{"compound": "gaseous AlMe2(NMe2)", "system": "name: (dimethylamido)dimethylaluminium", "method": "ωB97M-V without VV10//ωB97X-D3(BJ)", "remark": "not checked against measurements", "mean static electronic polarizability [Å³]": 13.0}
{"compound": "gaseous ZrF4(NCMe)", "system": "name: (acetonitrile)tetrafluorozirconium", "method": "ωB97M-V without VV10//ωB97X-D3(BJ)", "remark": "not checked against measurements", "mean static electronic polarizability [Å³]": 9.76}